Ag3ZnCa6Ba2 [#107]; r²SCAN+SOC (remark: doubtful: it includes the strain energy of another functional's geometry); ΔE_mix vs. P4mm BaCa3Zn2 and P4mm BaCa3Ag2 3.513 meV/atom
AgZn3Ca6Ba2 [#107]; MS-B86bl (remark: doubtful: it includes the strain energy of another functional's geometry); ΔE_mix vs. P4mm BaCa3Zn2 and P4mm BaCa3Ag2 -1.493 meV/atom